Computed values

thermal ALD of Al3Ta on Al-terminated Al3Ta(110) from Ta((CH3)3CN)(N(CH3)2)3, then Al(CH3)3, then H2, doses: 10 Pa for 2 s then 100 Pa for 10 s then 100 Pa for 10 s, with 5 s purges | a mean-field microkinetic model on optB88-vdW//rev-vdW-DF2 (worse than guessing on published processes) (remark: this model missed its lab check; growth from the precursor alone may be false; the model has no sink for the precursor's carbon, so any that stays limits growth; no growth of Al3Ta, with solid TaC favoured; that may be false, as this functional puts deposition too far uphill) | net Al growth per cycle (100 °C): 0.00 atoms/nm² | net Ta growth per cycle (100 °C): 0.00 atoms/nm²
thermal ALD, film: Al₃Ti, starting surface: Al₃Ti(110), Al-terminated, pulse sequence: TiCl₄, Al(CH₃)₂Cl, H₂, doses: 10 Pa for 2 s then 100 Pa for 10 s then 100 Pa for 10 s, with 5 s purges | a mean-field microkinetic model on rev-vdW-DF2 (worse than guessing on published processes) (remark: this model missed its lab check; saturation is unsure, as dense layers rebuild the surface; etching, with solid TiC favoured; that may be false, as this functional puts deposition too far uphill; the amount may depend on the film's assumed reach) | net Al growth per cycle (300 °C): -2.9 atoms/nm² | net Ti growth per cycle (300 °C): -0.97 atoms/nm²
IrAl film growth from [Ir(acac)3]–Al(CH₃)₃–H₂ thermal ALD cycles on IrAl(110) terminated by both aluminum and iridium, doses: 10 Pa for 2 s then 100 Pa for 10 s then 100 Pa for 10 s, with 5 s purges, acac: acetylacetonate | a mean-field microkinetic model on optB88-vdW//rev-vdW-DF2 (worse than guessing on published processes) (remark: this model missed its lab check; the model has no sink for the precursor's carbon, so any that stays limits growth; no growth of IrAl, with solid Al2O3 favoured; that may be false, as this functional puts deposition too far uphill) | net Al growth per cycle (100 °C): 0.00 atoms/nm² | net Ir growth per cycle (100 °C): 0.00 atoms/nm²
thermal ALD of CuAl2 on Al-terminated θ-CuAl2(001) from Cu(P(CH3)3)(acac), then Al(CH3CH(CH2)CH3)3, doses: 10 Pa for 2 s then 100 Pa for 10 s, with 5 s purges, acac: acetylacetonate | a mean-field microkinetic model on rev-vdW-DF2 (worse than guessing on published processes) (remark: this model missed its lab check; the precursor already loosens a ligand as it lands; the model has no sink for the precursor's carbon, so any that stays limits growth; saturation is unsure, as dense layers rebuild the surface; the cycles deposit an excess of the co-reactant's metal, with solid Al2O3 favoured; the co-reactant alone keeps depositing its own metal) | net Al growth per cycle (400 °C): 1.2 atoms/nm² | net Cu growth per cycle (400 °C): 0.0055 atoms/nm²
thermal ALD of RuAl on Al-terminated RuAl(100) from Ru(EtCp)2, then Al(CH3)3, doses: 10 Pa for 2 s then 100 Pa for 10 s, with 5 s purges | a mean-field microkinetic model on RPBE//rev-vdW-DF2 (worse than guessing on published processes) (remark: this model missed its lab check; depends on steps whose barriers are unknown; the model has no sink for the precursor's carbon, so any that stays limits growth; no growth of RuAl; that may be false, as this functional puts deposition too far uphill) | net Al growth per cycle (100 °C): 0.00 atoms/nm² | net Ru growth per cycle (100 °C): 0.00 atoms/nm²
thermal ALD of RhAl on Al/Rh-terminated RhAl(110) from [RhCl(CO)2]2, then AlI3, then H2, doses: 10 Pa for 2 s then 100 Pa for 10 s then 100 Pa for 10 s, with 5 s purges | a mean-field microkinetic model on optB88-vdW//rev-vdW-DF2 (worse than guessing on published processes) (remark: this model missed its lab check; growth from the precursor alone may be false; the model has no sink for the precursor's carbon, so any that stays limits growth; self-limited growth) | net Al growth per cycle (200 °C): 4.3 atoms/nm² | net Rh growth per cycle (200 °C): 4.3 atoms/nm²
thermal-mode ALD of NiAl, step 1 NiCl₂, step 2 Al(CH₃)₃, step 3 H₂, on the NiAl(110) growth surface with both Al and Ni in the terminating layer, doses: 10 Pa for 2 s then 100 Pa for 10 s then 100 Pa for 10 s, with 5 s purges | a mean-field microkinetic model on RPBE//rev-vdW-DF2 (worse than guessing on published processes) (remark: this model missed its lab check; growth from the precursor alone may be false; self-limited growth, off the film's composition; not yet steady) | net Al growth per cycle (100 °C): 0.00 atoms/nm² | net Ni growth per cycle (100 °C): 0.19 atoms/nm²
thermal-mode ALD of CoAl, step 1 Co(CO)₃(NO), step 2 AlCl₃, step 3 H₂, on the CoAl(110) growth surface with both Al and Co in the terminating layer, doses: 10 Pa for 2 s then 100 Pa for 10 s then 100 Pa for 10 s, with 5 s purges | a mean-field microkinetic model on r²SCAN+rVV10//rev-vdW-DF2 (worse than guessing on published processes) (remark: this model missed its lab check; growth from the precursor alone may be false; the model has no sink for the precursor's carbon, so any that stays limits growth; saturation is unsure, as dense layers rebuild the surface; the slab's lower magnetic state isn't used; self-limited growth, off the film's composition, with solid Al2O3 favoured; not yet steady) | net Al growth per cycle (300 °C): 0.00 atoms/nm² | net Co growth per cycle (300 °C): 0.45 atoms/nm²
thermal ALD of Al3Sc on Al/Sc-terminated Al3Sc(111) from Sc(acac)3, then Al(N(CH3)2)3, then H2, doses: 10 Pa for 2 s then 100 Pa for 10 s then 100 Pa for 10 s, with 5 s purges, acac: acetylacetonate | a mean-field microkinetic model on optB88-vdW//rev-vdW-DF2 (worse than guessing on published processes) (remark: this model missed its lab check; the model has no sink for the precursor's carbon, so any that stays limits growth; saturation is unsure, as dense layers rebuild the surface; no growth of Al3Sc, with solid AlN favoured; that may be false, as this functional puts deposition too far uphill) | net Al growth per cycle (200 °C): 0.00 atoms/nm² | net Sc growth per cycle (200 °C): 0.00 atoms/nm²
thermal ALD of TiAl on Al-terminated γ-TiAl(110) from TiF4, then AlH3(N(CH3)3), doses: 10 Pa for 2 s then 100 Pa for 10 s, with 5 s purges | a mean-field microkinetic model on RPBE//rev-vdW-DF2 (worse than guessing on published processes) (remark: this model missed its lab check; some by-products' volatility is assumed; the cycles deposit an excess of the co-reactant's metal; the amount may depend on the film's assumed reach; the co-reactant alone keeps depositing its own metal) | net Al growth per cycle (400 °C): 550 atoms/nm² | net Ti growth per cycle (400 °C): 0.00 atoms/nm²